Simulation summary

| formula | system | method | remark | core-level Si 2p binding-energy shift (relative to the same atom without the defect) [eV] | initial-state part of the Si 2p shift (relative to the same atom without the defect) [eV] | final-state (screening) part of the Si 2p shift (relative to the same atom without the defect) [eV] |
|---|---|---|---|---|---|---|
| SiO2/4H-SiC structure with polar interfaces | Si atom (bonded to 3 O at 1.62 to 1.65 Å; 1.4 Å from the defect's centre; 4.6 Å into the amorphous SiO2 from the interface at the C face (000-1) of 4H-SiC) at an O vacancy (charge 0; 3.8 Å into the amorphous SiO2 from the interface at the C face (000-1) of 4H-SiC) in a stack | PBEsol ΔSCF on HSE06 geometries | atoms' shifts narrowly missed their lab check; one small model of the interface; the frozen core made Si's shifts 12% too large in test molecules | -0.71 | 0.06 | -0.77 |